First-principles data

orthorhombic In₂AlAsSb₂ (Imm2, orthorhombic), P = 4.5 GPa; PBE+D4; computed minimum direct band gap: 0.386 eV
tetragonal Na₄IrO₄ (I4/m, tetragonal), uniaxial [110] strain of -3.6%, laterally clamped; DFT (LDA); electronic DOS in a window of about ±0.2 eV centered on the Fermi energy: 0.487 states/eV per atom; spin polarization near the Fermi level: -6.49 %; maximum spin magnetic moment on a single atom: 1.231 μ_B; E_strain: 7.242 meV per atom; stress along the uniaxial loading direction (positive for tension): -5.171 GPa
Ba2ZnMoO6 (Fm-3m), -2.25% biaxial strain in the (001) plane; DFT-PBEsol; electron band mass: 1.43 m0
hexagonal ordered W₀.₂₅Mo₀.₇₅N (P6̄m2, hexagonal), +3% uniaxial deformation along [11̄00]; DFT (LDA) (remark: doubtful); E_strain: 14.70 meV per atom
orthorhombic Na₂Zn₃GeAs₄ (C222, orthorhombic); DFT-PBEsol (remark: doubtful); electronic DOS in a window of about ±0.2 eV centered on the Fermi energy: 0.147 states/eV per atom
LaTl3 (Pm-3m), on the lattice of LaIn3; LDA+SOC (remark: doubtful); mean Fermi speed: 5.223 10⁵ m/s
hexagonal NaNbSe₂ (P6₃/mmc, hexagonal), +2.4% biaxial strain parallel to (0001); DFT-PBEsol; hole effective mass (harmonic mean over directions): 0.697 m0; E_strain: 10.24 meV per atom; half-trace of the in-plane stress tensor (compression negative): 3.526 GPa
LuMg3 (Pm-3m); revPBE (remark: without LO-TO splitting); highest phonon wavenumber at q = 0 (without LO–TO splitting): 217 1/cm
Zn4S3Se (R-3m), at 1.5 GPa; DFT-PBE; atomic volume: 17.0 Å³ per atom
hexagonal zirconium nitride (P6₃/mmc, hexagonal); revPBE (remark: doubtful); mean Fermi speed: 4.665 10⁵ m/s
monoclinic ordered Mg₀.₁₂₅Cd₀.₈₇₅Se₀.₃₇₅Te₀.₆₂₅ (Cm, monoclinic), uniaxial [010] strain of +1%, laterally clamped; DFT-PBE; E_strain: 0.536 meV per atom; stress along the uniaxial loading direction (positive for tension): 0.556 GPa
GaAlInP3 (P3m1); DFT (LDA); computed electronic band gap: 0.95 eV
cubic CuAlCr₄S₈ (F4̄3m, cubic), +1% biaxial strain parallel to (111); DFT-PBE (remark: doubtful); electronic DOS in a window of about ±0.4 eV centered on the Fermi energy: 0.080 states/eV per atom; spin polarization near the Fermi level: 33.82 %
monoclinic MgZn₂ (C2/c, monoclinic); DFT-r2SCAN; density: 5.282 g/cc; average nearest-neighbor distance: 2.720 Å; unit-cell edge length a: 8.475 Å; b-axis length: 4.744 Å; c: 5.761 Å; angle between the a and c axes of the conventional cell: 122.6 °; vs observed: MgZn2 (η', distorted Ni2In (B8_2) type, P21/m): density = 4.34 g/cm³ (density from lattice constants, precipitate in Al-Zn-Mg alloy, electron diffraction)
hexagonal CaMnN₂ (P6₃/mmc, hexagonal), +1% biaxial strain parallel to (112̄0); DFT-PBE; strain component in the direction normal to (112̄0): -0.530 %
Mg2Zn3S4Se (R3m), +4.5% uniaxial strain along [11-20], other dimensions held; DFT-PBE; electron band mass: 0.18 m0
trigonal AlBN₂ (P3m1, trigonal), (0001) biaxial strain, ε∥ = -4.5%, ε⊥ = 0; DFT-PBEsol; E_strain: 71.54 meV per atom; half-trace of the in-plane stress tensor (compression negative): -34.14 GPa
Ta2W4CN5 (P3m1); DFT-PBE; electronic DOS in a window of about ±0.4 eV centered on the Fermi energy: 0.366 states/eV per atom
trigonal TiSiC₂ (P3m1, trigonal); DFT-PBEsol (remark: doubtful: it includes the strain energy of another functional's geometry); ΔEf: -0.14 eV/atom
rhombohedral ordered Sc₀.₅In₀.₅N (R3̄m, rhombohedral), -0.75% biaxial strain parallel to (0001); DFT-PBEsol (remark: without LO-TO splitting); highest phonon wavenumber at q = 0 (without LO–TO splitting): 590 1/cm
orthorhombic RbB₃C₅ (Amm2, orthorhombic); DFT-r2SCAN; electronic DOS in a window of about ±0.2 eV centered on the Fermi energy: 0.170 states/eV per atom
cubic dititanium carbide, (001) biaxial strain, ε∥ = -3%, ε⊥ = 0; SevenNet-0 (machine-learned potential); E_strain: 22.07 meV per atom; half-trace of the in-plane stress tensor (compression negative): -9.245 GPa
tetragonal Pb₂ZrSnO₆ (P4/mmm, tetragonal), in the unit cell of Pb₂TiSnO₆; SCAN; computed minimum direct band gap: 2.871 eV
rhombohedral ordered Mg₀.₂₅Cd₀.₇₅S (R3m, rhombohedral); DFT-PBEsol; unit-cell edge length a: 4.095 Å; c: 40.03 Å; density: 4.197 g/cc; average nearest-neighbor distance: 2.494 Å; d_min(Mg–first shell): 2.442 Å; first-shell Mg bond distance (max.): 2.471 Å